First-principles data

cubic BAs [F-43m], Fe on B's site, charge +1; hybrid DFT (HSE06) (remark: from a small supercell, whose images affect the defect strongly); distance from Fe to As (the 4 nearest As) 2.21 Å; stretching force constant between Fe and As (the 4 nearest As) 13.4 eV/Å²
zinc-blende AlAs [F$\bar{4}$3m], Fe substitutional on Al (Fe$_{\mathrm{Al}}$), net charge: -1, number of unpaired electrons: 4; hybrid DFT (HSE06); distance from Fe to As (the 4 nearest As) 2.48 Å; stretching force constant between Fe and As (the 4 nearest As) 5.2 eV/Å²
zinc-blende InAs [F$\bar{4}$3m], Fe substitutional on In (Fe$_{\mathrm{In}}$), neutral defect with 5 unpaired electrons; DFT (r2SCAN); distance from Fe to As (the 4 nearest As) 2.46 Å